| Compound | Space group | Case | Method | Remark | Result | experimental value |
|---|---|---|---|---|---|---|
| orthorhombic Cs2SnF4 | Fmm2 | - | DFT (r2SCAN) | - | electronic contribution to the dielectric constant from r2SCAN 2.45 | - |
| tetragonal TaMo2 | I4/mmm | - | DFT (r2SCAN) | - | formation energy -0.18 eV atom⁻¹ | - |
| SnO | Fm-3 | - | DFT (r2SCAN) | - | calculated Kane energy EP of the lowest direct interband transition 0.09 eV | - |
| A15 Mo3Pt | Pm-3n | - | isotropic Eliashberg theory in PBEsol | - | superconducting critical temperature Tc from the isotropic Eliashberg equations 7.7 K | superconducting temperature 4.56 K (A15) |
| RbBiTi2O6 | Amm2 | - | r2SCAN with spin-orbit coupling | - | VBM spin splitting (r2SCAN) 0.000 meV; Rashba parameter at the VBM (r2SCAN) 0.01 eV Å; r2SCAN spin splitting at the conduction band minimum 0.000 meV; Rashba coupling strength αR at the bottom of the conduction band in r2SCAN 0.01 eV Å; r2SCAN VBM valley splitting 0.000 meV | - |
| CsBa(CO3)F | P-6m2 | - | GW (G0W0 from r2SCAN) | - | calculated bandgap energy 7.29 eV | - |
| CaMgHg2 | Fm-3m | - | DFT (r2SCAN) | - | formation energy -0.46 eV atom⁻¹ | - |
| rhombohedral Na4CdSb2 | R-3m | - | r2SCAN+rVV10 | - | static relative permittivity 9.1 | - |
| rhombohedral Sr5Ag6Te2 | R-3m | - | DFT-PBE | - | D_calc 5.57 g/cm^3; formation energy ΔEcp relative to the most competing phases 29 meV/atom; cohesive energy per atom 2.88 eV atom⁻¹; DOS at the Fermi level 0.31 per eV per atom | - |
| ScRhSb | Pnma | - | DFT (r2SCAN) | - | width of the spectral range with hyperbolic behavior 0.00 eV; chroma 2; CIE 1976 lightness (L*) 73; a* (+ red, − green) -1; colour coordinate b* 1; minimum plasma energy over polarizations 2.48 eV | - |
| monoclinic In2Ga4O9 | C2/m | - | DFT (r2SCAN) | - | D_calc 6.17 g/cm^3; formation energy ΔEcp relative to the most competing phases 9 meV/atom; cohesive energy per atom 4.78 eV atom⁻¹ | - |
| LiBaVO4 | I-4 | - | DFT (r2SCAN) | - | volume per atom 15.5 Å³ per atom | - |
| hexagonal Sr3Co(CN)3 | P6_3/m | temperature: 300 | Boltzmann equation in PET-OMat, on a structure that the potential relaxed and DFT didn't | - | fractional contribution of the wave-like channel to κph at T = 300 K from the BTE using a machine-learning potential (MLP) 20 %; relative contribution of four-phonon processes to the scattering of heat-carrying modes at 300 K, from the Boltzmann transport equation with a machine-learned potential 34 %; κ-weighted median phonon MFP (MLIP, BTE, 300 K) 9.9 nm | - |
| tetragonal KBaNbO4 | P4/nmm | - | DFT (r2SCAN) | - | electronic contribution to the dielectric constant from r2SCAN 4.10 | - |
| orthorhombic NiP | Pbca | - | DFT (r2SCAN) | - | magnetization M 0.00 μB/atom | - |
| rhombohedral As3Se4I | R3m | gap: HSE06, wavelength: 589, thickness: 100 | PBE+D3 with independent particles and HSE06's gap | - | IPA optical dielectric constant 26.79 | - |
| monoclinic RbTlBi2S4 | C2 | - | DFT (r2SCAN) | - | D_calc 5.50 g/cm^3; formation energy ΔEcp relative to the most competing phases 54 meV/atom; cohesive energy per atom 3.05 eV atom⁻¹ | - |
| tetragonal KIr2As2 | I4/mmm | - | DFT (r2SCAN) | - | calculated bandgap energy 0.00 eV | - |
| ZrICl | C2/m | - | DFT (r2SCAN) | - | electron effective mass 1.26 m₀ | - |
| monoclinic Rh7Bi4S4 | C2/m | - | r2SCAN, from the Fermi surface | - | mean plasma energy ħω_p 2.17 eV | - |
| monoclinic RbSbSeS | Cc | - | r2SCAN+rVV10 | - | magnetization M 0.00 μB/atom | - |
| tetragonal CsPt2Bi2 | I4/mmm | wavelength: 1550, thickness: 10 | DFT-PBE | - | minimum plasma energy over polarizations 1.34 eV; photon-energy span of the optically clear window above the lowest-lying plasmon mode 0.00 eV; reflectivity at 1550 nm 64 %; plasmonic quality factor −ε1/ε2 at 1550 nm 2.18; CIE 1976 lightness (L*) 73; a* (+ red, − green) -3 | - |
| cubic KMgCl3 | Pm-3m | - | r2SCAN+rVV10 | - | calculated smallest valence-to-conduction band separation at the same k-point 5.83 eV | - |
| tetragonal CaTa2H6 | I4/mmm | - | DFT (r2SCAN) | - | formation energy -0.32 eV atom⁻¹ | - |
| La2GeBr2 | R-3m | temperature: 300 | Boltzmann equation in PET-MAD, on a structure that the potential relaxed and DFT didn't | - | direction-averaged lattice thermal conductivity at 300 K from the phonon BTE with a machine-learning interatomic potential 2.52 W/m·K; phonon thermal conductivity in the direction of highest conductivity at 300 K from Boltzmann transport calculations with an ML potential 3.64 W/m·K; min. principal κL (300 K, BTE, MLIP) 0.27 W/m·K; MLIP-based Boltzmann-transport lattice thermal conductivity anisotropy (highest/lowest direction) at 300 K 13.73; orientation-averaged phonon thermal conductivity at 300 K excluding phonon-isotope scattering (BTE with MLIP force constants) 2.54 W/m·K; mean frequency-normalised phonon linewidth at 300 K from MLIP-based Boltzmann transport 1.4 % | - |
| tetragonal NaGa2Al2 | I4/mmm | - | DFT (LDA) | - | formation energy -0.14 eV atom⁻¹ | - |
| tetragonal KBa(N3)2F | I4/mcm | - | r2SCAN+rVV10 | - | D_calc 3.13 g/cm^3; formation energy ΔEcp relative to the most competing phases 130 meV/atom; cohesive energy per atom 4.46 eV atom⁻¹ | - |
| hexagonal Hf2ZnC | P6_3/mmc | - | DFT-PBE | - | volume per atom 16.5 Å³ per atom | - |
| cubic RbSb(BF4)F3 | P2_13 | - | hybrid DFT (HSE06) | - | calculated smallest valence-to-conduction band separation at the same k-point 7.54 eV | - |
| orthorhombic Li7Sn2 | Cmmm | - | r2SCAN, for the best-conducting or the mean polarisation | above a zero of ε1 at 0.78 eV that is too damped to count | first plasmon energy Ep (best-conducting or mean polarisation) 11.78 eV | - |
| cubic KLiSiF6 | F-43m | - | r2SCAN+rVV10 | - | formation energy -3.40 eV atom⁻¹ | - |
| CrOs2Be | Fm-3m | - | DFT (r2SCAN) | - | D_calc 15.23 g/cm^3; formation energy ΔEcp relative to the most competing phases 133 meV/atom; cohesive energy per atom 5.88 eV atom⁻¹; DOS at the Fermi level 0.70 per eV per atom | - |